Calculated properties

Formula  Symmetry  System  Functional  Remark  Formation energy E_f [eV]
Pt5Sn  Cmmm  neutral vacancy on the Sn sublattice, 36-atom supercell, Sn-rich conditions  TM  doubtful: it includes the strain energy of another functional's geometry  3.21
V3WAl2C2  P3m1  neutral W-on-Al antisite defect (next to 6 Al and 6 V), 32 atoms per supercell, pure elements as reference  DFT (r2SCAN)  -  1.49
Zr2NbPt9  P4/mmm  neutral Nb-on-Zr antisite defect, 24 atoms per supercell, pure elements as reference  hybrid DFT (HSE06)  doubtful: it includes the strain energy of another functional's geometry  2.48
ordered Sn0.5Ge0.5S0.125Se0.875  Pm  neutral S-on-Se antisite defect (site 5 of 5), 32 atoms per supercell, pure elements as reference  DFT (LDA)  -  -0.25
Fe7Ni  R-3m  neutral Ni vacancy, 32-atom cell, Fe-rich  DFT (r2SCAN)  doubtful: it includes the strain energy of another functional's geometry  2.11
ordered TaWSe3.5Te0.5  Pm  neutral Se self-interstitial, 24 atoms per supercell, pure elements as reference  DFT (r2SCAN)  doubtful: it includes the strain energy of another functional's geometry  2.51
Zr4AuSnC2  P-6m2  neutral Zr vacancy (site 2 of 2), 32-atom cell, from the pure elements  hybrid DFT (HSE06)  doubtful: it includes the strain energy of another functional's geometry  4.55
ordered W0.25Mo0.75S0.5Te1.5  Pmm2  neutral S-on-Te antisite defect (site 2 of 3), 24 atoms per supercell, pure elements as reference  hybrid DFT (HSE06)  doubtful: it includes the strain energy of another functional's geometry  -0.62
ZrCoNiZn  F-43m  neutral Co-on-Ni antisite defect, 32 atoms per supercell, pure elements as reference  hybrid DFT (HSE06)  doubtful: it includes the strain energy of another functional's geometry  -5.92
BePbZn6S8  Cm  neutral vacancy on the S sublattice (site 3 of 8), 32 atoms per supercell, pure elements as reference  PET-OMat-S (machine-learned potential)  -  1.75
Cd3Hg3S5Te  P3m1  neutral vacancy on the Cd sublattice (site 2 of 3), 36 atoms per supercell, pure elements as reference  hybrid DFT (HSE06)  doubtful: it includes the strain energy of another functional's geometry  4.37
HfWZn4  F-43m  neutral W-on-Hf antisite defect, 24 atoms per supercell, pure elements as reference  AM05  doubtful: it includes the strain energy of another functional's geometry  1.30